CMoN2Nb2 (space group P-6m2), (11-20) surface, d_slab = 4.4 Å by PBE -> surface energy per unit area 2.64 J/m2
BrCl3Li4 (space group C2/m), (010) surface, d_slab = 9.1 Å by r2SCAN (remark: doubtful: it includes the strain energy of another functional's geometry) -> surface energy per unit area 0.37 J/m2
orthorhombic perovskite F3MgNa, (001) surface, d_slab = 8.0 Å by r2SCAN -> surface energy per unit area 0.80 J/m2
PtPdGe2 (platinum palladium germanide) (space group Pmn2_1), (100) surface, d_slab = 3.7 Å by PET-MAD-S 1.6 (machine-learned potential) -> surface energy per unit area 0.85 J/m2
WC-type NNb, (11-20) surface, d_slab = 10.3 Å by optB88-vdW (remark: doubtful: it includes the strain energy of another functional's geometry) -> surface energy per unit area 3.25 J/m2
Fe3CoB2 (iron cobalt boride) (space group Fmm2), (110) surface, d_slab = 3.5 Å by PET-OMat-S (machine-learned potential) -> surface energy per unit area 2.64 J/m2
TaVC2 (tantalum vanadium carbide) (space group R-3m), (11-20) surface, d_slab = 4.6 Å by BLYP (remark: doubtful: it includes the strain energy of another functional's geometry) -> surface energy per unit area 2.78 J/m2
GeSi2N4 (space group P21/m), (010) surface, 5.9 Å film by PBE (remark: doubtful: it includes the strain energy of another functional's geometry) -> surface energy per unit area 2.30 J/m2
Y2CoAgSb2 (yttrium cobalt silver antimonide) (space group R3m), (11-20) surface, d_slab = 9.1 Å by PBEsol -> surface energy per unit area 1.20 J/m2
monoclinic Ga2O3, (100) surface, d_slab = 11.9 Å by PBE (remark: doubtful: it includes the strain energy of another functional's geometry) -> surface energy per unit area 0.43 J/m2
Al2PSb (space group P3m1), (11-20) surface, d_slab = 6.1 Å by MACE-MPA-0+D3(BJ) (machine-learned potential) -> surface energy per unit area 0.68 J/m2
eta-AuSn4 (space group Ccce), (001) surface, 9.7 Å film by MACE-MPA-0 (machine-learned potential) -> surface energy per unit area 0.39 J/m2
TaNiB2 (space group Pnma), (001) surface, 12.2 Å film by r2SCAN -> surface energy per unit area 3.13 J/m2
NiSbS (space group P213), (001) surface, 8.8 Å film by PET-OMat-S (machine-learned potential) -> surface energy per unit area 0.40 J/m2
B20 MnSi, (001) surface, d_slab = 4.5 Å by WC (remark: doubtful: it includes the strain energy of another functional's geometry) -> surface energy per unit area 2.45 J/m2
ε-NTi2 (space group P4_2/mnm), (001) surface, d_slab = 4.5 Å by PET-OMAD-S (machine-learned potential) -> surface energy per unit area 2.74 J/m2
Co-Ni compound Co2Ni (space group P-3m1), (0001) surface, d_slab = 6.0 Å by SevenNet-0 (machine-learned potential) -> surface energy per unit area 1.83 J/m2
EuPd2Si2 (space group I4/mmm), (100) surface, 4.2 Å film by PBEsol -> surface energy per unit area 1.42 J/m2
CNNbTa (space group Cm), (010) surface, d_slab = 7.5 Å by PBE -> surface energy per unit area 2.74 J/m2
CrB-type PtZr, (001) surface, d_slab = 12.8 Å by PBEsol -> surface energy per unit area 2.12 J/m2
CNTi2 (space group P4/mmm), (110) surface, d_slab = 6.4 Å by PBEsol -> surface energy per unit area 1.65 J/m2
ScAlN2 (scandium aluminum nitride) (space group C2/m), (010) surface, d_slab = 7.6 Å by PBE (remark: doubtful: it includes the strain energy of another functional's geometry) -> surface energy per unit area 2.67 J/m2
GeO4Si (space group C222_1), (110) surface, d_slab = 15.0 Å by LDA (remark: doubtful: it includes the strain energy of another functional's geometry) -> surface energy per unit area 1.02 J/m2
ScCu2InO4 (space group C2/m), (010) surface, 6.4 Å film by LDA -> surface energy per unit area 1.13 J/m2
CdZn2Se3 (cadmium zinc selenide) (space group P6_3mc), (10-10) surface, d_slab = 7.1 Å by r2SCAN -> surface energy per unit area 0.32 J/m2
CoNiSi2 (cobalt nickel silicide) (space group P2_1), (001) surface, d_slab = 8.9 Å by revPBE (remark: doubtful: it includes the strain energy of another functional's geometry) -> surface energy per unit area 1.27 J/m2
L10 FeNi, (110) surface, d_slab = 8.7 Å by PBEsol -> surface energy per unit area 2.81 J/m2
Re-Fe compound ReFe3 (space group P6_3/mmc), (0001) surface, d_slab = 10.0 Å by SevenNet-l3i5 (machine-learned potential) -> surface energy per unit area 2.54 J/m2
Ba2ZrS4 (space group I4/mmm), (100) surface, 7.4 Å film by PBEsol -> surface energy per unit area 0.54 J/m2
stishovite (SiO2) (space group P42/mnm), (001) surface, 6.7 Å film by BKS (force field) -> surface energy per unit area 4.41 J/m2; vs observed: SiO2 (phase not stated): mean surface energy = 0.287 J/m² (surface free energy in vacuo)
CSi3 (space group P3m1), (11-20) surface, d_slab = 10.1 Å by PBEsol -> surface energy per unit area 0.63 J/m2
Nb4C3 (space group R-3m), (11-20) surface, 4.7 Å film by PBE (remark: doubtful: it includes the strain energy of another functional's geometry) -> surface energy per unit area 3.04 J/m2